DFT results

DFT-r2SCAN gives substitutional manganese on the tantalum site in M-type LuTaO4 (1-in-4 replacement) a lattice parameter a of 6.935 angstrom, a b of 10.86 angstrom, a c of 4.982 angstrom, a ⟨d⟩ from the doped site to its 4 NNs of 1.727 angstrom and an atomic volume change ΔΩ/Ω_0 of -1.196 %.

HISS predicts that Ti4CuBi2 [I4/mcm] has a calculated E_gap of 0.00 eV.

DFT-r2SCAN predicts that MnCo4Al5 [P4/mmm] (remark: doubtful) has an E_f of -0.50 eV/atom.

DFT-PBEsol predicts that La2BiSbO8 [I-4] has a CBM effective mass of 0.54 m_e.

PBEsol+DMFT predicts that a perovskite GdNiO3(100) slab [Pnma] (d_slab = 8.2 Å) has a largest long-lived d-shell local moment in the paramagnetic state of 0.927 Bohr magnetons and a max. instantaneous d moment of 1.394 Bohr magnetons.

DFT-r2SCAN gives substitutional phosphorus on the germanium site (site 3 of 5) in SnGe5Si8 [Imm2] (1-in-10 replacement) a lattice parameter a of 3.936 angstrom, a b of 3.951 angstrom, a c of 39.04 angstrom, a ⟨d⟩ from the doped site to its 4 NNs of 2.381 angstrom and an atomic volume change ΔΩ/Ω_0 of -1.031 %.

DFT-PBEsol predicts that the (11-20) surface of GaSiO3 [P-31m] (9.4 Å film) has a surface formation energy of 1.22 J m⁻².

DFT-r2SCAN predicts that a neutral nickel-site vacancy in Ca2NiSn2 [C2/m] (30-site supercell, all Δμ = 0 relative to the elemental phases) has a defect formation energy of 0.89 eV.

rVV10 gives Sc2Pt4SiGe [Amm2] (remark: doubtful: it includes the strain energy of another functional's geometry) an E_f of -0.97 eV/atom.

DFT-PBEsol predicts that Cs2NiPdC4N4Br2 [I4/mmm] has an incompressibility of 36 GPa.

r2SCAN+SOC gives a Pd4AuIn(100) slab [C2/m] (d_slab = 16.8 Å) a work function of 4.44 eV.

DFT-r2SCAN predicts that Hg3Zn3Se4Te2 [Cm] has an E_f of -0.44 eV/atom.

MACE-MPA-0 (machine-learned potential) predicts that Al2SnTe [I-42d] has an E_f of -0.10 eV/atom.

r2SCAN+D3(BJ) predicts that In7FeSe8 [Pm] (middle pair) (remark: doubtful) has a pair interaction energy E_int (negative values indicate attraction) of 0.033 eV.

DFT-r2SCAN predicts that a SrRh2Sn2(100) slab [I4/mmm] (d_slab = 8.8 Å) has an average DOS within approximately ±0.2 eV of the Fermi level of 0.483 states/eV per atom.

DFT-PBEsol gives substitutional silver on the chromium site in Cr3Ge [Pm-3n] (1-in-24 replacement) a lattice parameter a of 4.558 angstrom, a ⟨d⟩ from the doped site to its 14 NNs of 2.703 angstrom and an atomic volume change ΔΩ/Ω_0 of 1.957 %.

DFT-HSE06 gives NiCuAl [Cmcm] an average DOS within approximately ±0.2 eV of the Fermi level of 0.206 states/eV per atom.

r2SCAN+rVV10 predicts that neutral interstitial nitrogen in CaW2B6 [Immm] (27 atoms per supercell) has an average DOS within approximately ±0.4 eV of the Fermi level of 0.253 states/eV per atom.

DFT-PBEsol gives YAu6Al [C2/m] a θ_D^el of 174.6 K.

TM predicts that Hf4ZrCu [P4/mmm] (remark: doubtful: it includes the strain energy of another functional's geometry) has an E_f of -0.03 eV/atom.

DFT-HSE06 gives substitutional lead on the molybdenum site in A15 Mo3Al [Pm-3n] (1-in-24 replacement) a substitutional energy of 3.97 eV.

DFT-r2SCAN predicts that substitutional chromium on the tungsten site in triclinic CuWO4 (1-in-4 replacement) (remark: not the ground state) has a total spin magnetic moment of the cell of 4 Bohr magnetons and a highest spin magnetic moment among all atomic sites of 0.709 Bohr magnetons.

DFT (LDA) predicts that K2PtCl6-type Rb2TiCl6 has an E_f of -2.05 eV/atom. As measured, it has a formation enthalpy of -1767 kJ/mol.

r2SCAN+D3(BJ) predicts that a sheet of In2Te5(II) [C2/c] (1 layer) (remark: doubtful: the cells may differ in a second way, such as a distortion that only some of them made, so their differences needn't come from the stated change) has an E_f of -0.21 eV/atom.